Computed values

Compound & System & Method & Remark & Result \\
\hline
Cl-covered m-HfO$_{2}$(-111) (terminal: 2.3 nm⁻², bridging: 6.9 nm⁻²) & reaction Ru(tmm)(CO)3 → Ru(tmm)(CO)2* + CO (Ru(tmm)(CO)3 = tricarbonyl(trimethylenemethane)ruthenium), 1.31 nm² supercell, gas pressure 10 Pa & transition-state theory on r2SCAN+rVV10 & this method missed its lab check on sticking probabilities; includes the strain of a crowded layer & common logarithm of the net per-site reaction rate in s⁻¹ at 150 °C, competition from other reactions ignored -16.2; common logarithm of the net per-site reaction rate in s⁻¹ at 250 °C, competition from other reactions ignored -12.9; common logarithm of the net per-site reaction rate in s⁻¹ at 350 °C, competition from other reactions ignored -10.7; common logarithm of the net per-site reaction rate in s⁻¹ at 450 °C, competition from other reactions ignored -9.0 \\
clean W(110) surface & reaction [C5H4N]* + Mo(cht)(CO)3 → [C5H4N]Mo(cht)(CO)2* + CO (Mo(cht)(CO)3 = tricarbonyl(cycloheptatriene)molybdenum) at a full inhibitor layer of pyridine (bound by pyridine → C5H4N* + ½ H2; 4.7 per nm²), 1.48 nm² supercell, gas pressure 10 Pa & transition-state theory on optB88-vdW//r2SCAN+rVV10 & not checked against measurements; a higher saddle may lie on the way; a spectator ligand has slipped on or left its metal; an unconfirmed saddle; with estimated vibrations & log10(k/s⁻¹) from the adsorbed state at 250 °C -17.1 \\
TiN (100), bare & tris(methylcyclopentadienyl)yttrium adsorbed on a full inhibitor layer of butanethiol (bound by BuSH → C4H9S* + ½ H2; 5.6 per nm²), less one molecule per cell,, lateral cell area: 1.78 nm² & rev-vdW-DF2//r2SCAN+rVV10 & not checked against measurements; its electronic state is in doubt; the reference layer relaxed to a lower form & molecular adsorption energy (negative if bound) -0.57 eV \\
amorphous SiO$_{2}$ surface bearing 4.1 OH groups per nm² & reaction O-[C3H9Si]* + AlHMe2 → O-AlHMe* + [C3H9Si]Me (AlHMe2 = hydridodimethylaluminium) at a full inhibitor layer of (dimethylamino)trimethylsilane (bound by SiMe3(NMe2) + H* → SiC3H9* + C2H7N; 2.8 per nm²), 1.45 nm² supercell, gas pressure 10 Pa & transition-state theory on ωB97M-V//r2SCAN+rVV10 & not checked against measurements; one patch of a glass that a learned potential made; the slab has a lower form; with estimated vibrations & common logarithm of the net per-site reaction rate in s⁻¹ at 150 °C, competition from other reactions ignored -9.0; common logarithm of the net per-site reaction rate in s⁻¹ at 250 °C, competition from other reactions ignored -7.7; common logarithm of the net per-site reaction rate in s⁻¹ at 350 °C, competition from other reactions ignored -6.8 \\